First-principles data

O$_{12}$PtY$_{6}$ [R$\bar{3}$] was studied in r2SCAN (remark: without LO-TO splitting), where its ω$_{max}$(Γ) equals 641 cm-1.
Within r2SCAN, marcasite-type osmium diphosphide is found to have an ω$_{max}$ of 538 cm-1, a first moment of the normalized phonon density of states of 304 cm-1, a Debye temperature from the mean phonon frequency of 584 K, a widest gap in the phonon density of states of 9 cm-1, a ZPVE of 56.6 meV atom⁻¹ and a gravimetric heat capacity at constant volume (298 K) of 0.244 J/g·K.
Within r2SCAN, O$_{5}$TaTe [P1] is found to have a highest thickness-shear piezoelectric coupling K² of 5.8 %, a largest effective e$_{31}$ of a substrate-clamped film of 1.71 C/m2 and a maximum thin-film energy harvesting figure of merit of 18.7 GPa.
Within r2SCAN+U, Co$_{2}$F$_{2}$O$_{3}$Se [Pnma] is found to have an average frequency weighted by the Co partial VDOS of 208 cm-1, an average frequency weighted by the Se partial VDOS of 263 cm-1, an average frequency weighted by the O partial VDOS of 448 cm-1 and an average frequency weighted by the F partial VDOS of 280 cm-1.